CrB-type YGe, biaxially strained by -1.6% in the (001) plane by HSE06 -> volume 22.1 Å³ per atom